DFT results

Crystal; Space group; System; Method; Remark; Result
amorphous In-Ga-Zn-O (In:Ga:Zn = 3:2:1); -; O atom (bonded to 2 In and 1 Ga at 1.80 to 2.26 Å), quenched, defect-free, sample ID 6; DFT-r2SCAN; "such values missed their lab check; a learned potential made the glass"; "oxygen-17 quadrupolar coupling C_Q 5.33 MHz; EFG asymmetry parameter η 0.58"
aqueous cleavage of the Ge-N bond of Ge(OH)3-NHGeH3 (a cluster model of germanium oxynitride) by water; -; pure water, 3 explicit water molecules added, via the associative pathway; ωB97M-V/SMD//B3LYP-D4; this method missed its lab check; "relative Gibbs energy of the pre-reactive complex (25 °C, separated reactants as zero) 12.4 kJ mol⁻¹; Gibbs activation energy ΔG‡ of TS1 measured from the separate reactants (2 H transfers with formation of the Ge-O bond, 25 °C) 54.0 kJ mol⁻¹; ΔG of the adduct intermediate with respect to the separate reactants at 25 °C -3.2 kJ mol⁻¹; Gibbs energy of the Ge–N cleavage transition state (TS2) at 25 °C measured from the reactants at infinite separation 14.1 kJ mol⁻¹; product-complex free energy at 25 °C, referenced to the free reactants 8.8 kJ mol⁻¹"
transition state for the gas-phase ligand-exchange reaction WHF5 + BH3 → WH2F4 + BH2F; -; step 2 of 2 along the singlet reaction coordinate; ωB97X-V; -; "r(W–F) of the scissile bond 2.56 Å; Mayer bond order of the W–F bond broken in the reaction 0.13; r(B–H) of the scissile bond 1.81 Å; Mayer bond order of the B–H bond broken in the reaction 0.14; W-H internuclear distance for the bond formed in going from reactants to products 1.72 Å; MBO of the W–H bond that forms in the reaction 0.80"
fluorinated rutile TiO2(110), with 5.2 terminal F and 5.2 bridging F per nm²; -; C atom (bonded to 3 H and O) of intact adsorbed MeOH, coverage 0.87 per nm²; HSE06 ΔSCF on r2SCAN+rVV10 geometries; "its lab check passed, but had no case like this; one of several forms of this termination; the surface is metastable, as it has a lower form"; binding energy E_b of the carbon 1s level with respect to the vacuum level of the surface without adsorbates (calibrated to one measured line) 293.02 eV
amorphous In-Ga mixed oxide with a molar In-to-Ga ratio of 3:1; -; "O atom (neighbours Ga at 1.86 Å (which has 4 O), In at 2.07 Å (6 O), In at 2.09 Å (6 O); 2.92 Å from the defect) at an O vacancy (charge +2; the missing O was bonded to 4 In; nearest metals In at 2.5 Å, In at 2.6 Å, In at 2.7 Å, In at 2.8 Å and Ga at 2.9 Å)"; LAK on r2SCAN geometries; "such values missed their lab check; a learned potential made the glass"; "oxygen-17 quadrupolar coupling C_Q 4.35 MHz; EFG asymmetry parameter η 0.39"
amorphous In-Ga-Zn oxide (In:Ga:Zn = 2:1:1); -; "O atom (bonded to 2 In and 2 Zn; 3.19 Å from the defect) at interstitial H (charge +1; as a hydroxyl; nearest metals Zn at 2.5 Å, In at 2.5 Å, Ga at 2.7 Å, In at 2.7 Å and In at 2.9 Å)"; DFT-r2SCAN; "not checked against measurements; a learned potential made the glass; includes a lasting rearrangement of the glass; without the cell's charged background, about 0.2 eV higher per unit of positive charge; with the core hole its sign may differ"; "initial-state ΔBE(O 1s) vs. the O mean in the defect-free film -0.34 eV; initial-state O 1s core-level binding energy shift relative to the same atom in the defect-free structure 0.12 eV"
the reaction Cu(hfac)(cod)* → Cu(cyclo[CCH2CH2CHCHCH2CH2CH])(hfac)* + H* on Al-terminated θ-CuAl2(001) precovered with 15.9 Al per nm²; -; 1.83 nm² cell, cod: 1,5-cyclooctadiene, hfac: hexafluoroacetylacetonate; harmonic transition-state theory on RPBE//rev-vdW-DF2; "the surface itself rearranges; may be too fast, as any rise to the separated fragments isn't counted"; "decadic logarithm of the forward rate coefficient in s⁻¹ at 200 °C -6.2; decadic logarithm of the forward rate coefficient in s⁻¹ at 300 °C -3.0; decadic logarithm of the forward rate coefficient in s⁻¹ at 400 °C -0.7; log10 of the reactive sticking probability at 300 °C -14.6"
fluorinated monoclinic ZrO2(-111), with 18.0 F per nm²; -; "ligand transfer F* + SiCl4 → Cl* + SiFCl3, which hands Cl to a top Zr atom (originally bonded to 5 F and 3 O; already with 2 Cl in place of as many F), 1.33 nm² cell"; r2SCAN+rVV10; "not checked against measurements; the starting surface has a lower form; the surface is metastable, as it has a lower form"; "adsorption energy of the unreacted molecule (negative = exothermic) -0.48 eV; reaction energy from the separated reactants to the separated products 0.26 eV; E(adsorbed products) − E(separated reactants) -0.11 eV; product desorption energy 0.37 eV"
acid-hydrolytic rupture of the Si–N linkage of SiF3-NHSiH3 (a molecular model of silicon nitride) by H3O⁺ in aqueous media; -; extra explicit waters: 4, etchant: 1 M, mechanism: associative; LC-ωPBE-D3(BJ)/SMD//B3LYP-D4; "this method missed its lab check; no saddle was found, so a constrained structure stands in for it; probably too high, as the hydronium must stay beside the bond"; Gibbs free energy of TS3 (Si-N bond cleavage) relative to the separated reactants at 25 °C 10.3 kJ mol⁻¹
wet-etch step in which H2SO4 in water breaks the Ti-O bond of the TiO2 cluster model Ti(OH)3-OTi(OH)3; -; 3 additional explicit water molecules, 1 M preassociated etchant, incoming ligand binds to the metal first; ωB97M-V/C-PCM//B3LYP-D4; "this method missed its lab check; the metal has fewer neighbors than in many solids, so may react far more easily than its film; the metal may hold too few waters; ωB97M-V's barriers on metals are below measured ones; forms with a further bridge, which can be much lower, were left out"; "activation free energy at 25 °C (largest rise from the reactants or any earlier minimum) 39.7 kJ mol⁻¹; log10(k_Eyring/s⁻¹) per bond at 25 °C with 1 mol/L pre-associated etchant 5.8"
bare amorphous Al2O3; -; ligand transfer O* + NbCl5 → O-NbCl4* + Cl*, which hands Cl to a top Al atom (originally bonded to 3 O), 1.11 nm² cell; r2SCAN+rVV10; "not checked against measurements; a halogen has also taken the site of a surface O; one patch of a glass that a learned potential made"; reaction energy ΔE = E(product) − E(separated reactants), most favorable site found -3.10 eV
cubic W; Pm-3n; Ir diffusion via vacancies, substituting for W, as a complex with a vacant W site; RPBE on r2SCAN geometries; not checked against measurements; "3D migration barrier 3.34 eV; E_saddle,max (solute hops) − E_min (solute–vacancy pair) 3.24 eV; binding energy of the solute–vacancy pair (positive values mean binding) 0.33 eV"
aqueous reaction in which H2O2 combined with HCl oxidizes the silicon–silicon bond of SiHF2-SiH3 (a molecular model of silicon); -; 1 mol dm⁻³ preassociated etchant, 3 further water molecules treated explicitly, oxidation in more than one elementary step; ωB97M-V/SMD//B3LYP-D4; this method missed its lab check; "E_el(reactant complex) − E_el(separated reactants) -30.5 kJ mol⁻¹; TS1 electronic energy relative to infinitely separated reactants (Si-O bond forming, H transferring) -4.8 kJ mol⁻¹; electronic energy of the intermediate adduct with respect to the isolated reactants -5.2 kJ mol⁻¹; electronic energy of the second transition state relative to the separated reactants (2 Si-O bonds form, Si-Si breaks, O-O breaks and H transfer) 23.6 kJ/mol; ΔE_elec of the product complex vs. separated reactants -591.4 kJ mol⁻¹"
reaction Cu(P(CH3)3)(acac)(g) + [AlCl3]2(g) + 2 H2(g) → CuAl(s) + Al(acac)Cl2(g) + P(CH3)3(g) + 4 HCl(g); -; acac: acetylacetonate; ωB97M-V with measured sublimation enthalpies and rev-vdW-DF2's formation energy of the solid; this method missed its lab check; ΔH_rxn(298 K) 2.43 eV
O loss from adsorbed HCOOH to give CHOH* and O* on Mo(321) after preadsorption of 2.4 C5H5 per nm²; -; surface cell area 1.67 nm²; RPBE//rev-vdW-DF2; "the layer has a lower arrangement that the search missed; any barrier to entering the layer is left out"; apparent activation energy relative to the gas-phase reactant -0.19 eV
zinc-blende SiC; -; C antisite on the Si site complexed with a B substitutional on Si, 3C phase, 0 charge state, spin-1/2 state, near-Cs symmetry; DFT-HSE06; -; "total boron spin population 0.03 electrons; total carbon spin population 0.92 electrons; total silicon spin population 0.06 electrons"